CuZn2GaTe4 (space group I-42m) was studied in PBEsol, with HSE06's band energies, where its n-type Seebeck coefficient magnitude predicted by that model for 10¹⁸ carriers/cm³ equals 200 uV/K and its m*_DOS (electrons, HSE06 bands) equals 0.12 mₑ.

Ba3Lu2MoO9 (space group P-3m1) was studied in r2SCAN, where its shear elastic modulus equals 82 GPa and its Young's modulus (Y) equals 206 GPa.

TmTa3C4 (space group Cmmm) was studied in r2SCAN, where its bulk elastic modulus equals 286 GPa.

Within Boltzmann equation in r2SCAN, with Zn's mass set to 112.4, Mg3ZnS4 (space group P-43m) (temperature: 300, mass of: Zn, mass: 112.4) is found to have a Tr(κ_ph)/3 at T = 300 K from the phonon Boltzmann equation at the r2SCAN level, with one atomic species assigned a different mass of 14.52 W/m·K, a lattice thermal conductivity along the most conductive direction at 300 K (BTE, r2SCAN, atomic mass of one element changed) of 14.52 W/m·K, a lattice thermal conductivity along the least conductive direction at 300 K (BTE, r2SCAN, one element's atomic mass modified) of 14.52 W/m·K, a lattice thermal conductivity anisotropy κ_max/κ_min at 300 K with one element's mass changed (BTE, r2SCAN) of 1.00, an isotopically pure average lattice thermal conductivity at 300 K (r2SCAN, BTE, one element's mass changed) of 15.20 W/m·K and a mean phonon Γ/ω at 300 K (r2SCAN BTE, atomic mass of one species altered) of 0.92 %.